Calculated properties

Ca3Pd4Sn2 in C2/m, (010)-oriented surface, film thickness 4.5 Å
functional: HISS
work function: 2.74 eV

Rh2AsSb in P21/c, (001)-oriented surface, film thickness 8.7 Å
functional: r²SCAN
work function: 4.72 eV

Sc2AuGa3 in P3m1, (11-20) surface, 6.5 Å film
functional: r2SCAN+SOC
work function: 4.31 eV

TbNi2B2C in I4/mmm, (100)-oriented surface, film thickness 5.2 Å
functional: HSE
work function: 3.84 eV

Nb5Ni, slab model of the (010) surface, thickness ≈ 13 Å, indexed as {110} in the underlying cubic cell, Ta substituted for the outermost Nb
functional: HSE
work function: 4.66 eV

LaRhAsO in P4/nmm, (100)-oriented surface, film thickness 8.2 Å
functional: LDA
work function: 3.86 eV

Zr2ZnIn in I4/mmm, (100)-oriented surface, film thickness 6.5 Å
functional: r²SCAN
work function: 3.75 eV

Ag3Cu in P4/nmm, (100) surface, 5.7 Å film
functional: r²SCAN
work function: 4.21 eV

SrGaP in Pnma, (001) surface, 8.7 Å film
functional: r²SCAN
remark: doubtful
work function: 3.59 eV

Ir4Al, (100) film, about 9 Å thick ({310} on the underlying cubic axes), with Pt for the outermost Ir
functional: r²SCAN
work function: 5.03 eV

ScVB4, slab model of the (11-20) surface, roughly 8 Å in thickness, outermost Sc sites occupied by Y
functional: r²SCAN
work function: 3.76 eV

MnNi2Cu in I4/mmm, (100)-oriented surface, film thickness 5.4 Å
functional: HSE
work function: 4.26 eV